Computed values

derived from a search for surface states (r2SCAN) gives Sn(SO4)2 (P21/c) (remark: may differ on a face or cut of like energy) a share of the crystal's semilocal gap that the face keeps of 39 %. GW (G₀W₀@r2SCAN) predicts that RuTeSe (P213) (start: r²SCAN) has a computed band gap of 0.54 eV. HSE06 with spin-orbit coupling where it matters, at 300 K gives tetragonal MgCd4O5 (I-4) a density-of-states mass of the electrons in HSE06 of 0.23 mₑ. r2SCAN+rVV10 predicts that K4Ag(CN2)2Br (Immm) has a magnetic moment of 0.00 μB/atom.